With r2SCAN, we obtain for TaNb3N4O4 in P1 an orientationally averaged electronic relative permittivity ε$_{r}$,∞ of 9.021 and a static refractive index n(0) averaged over directions of 3.004.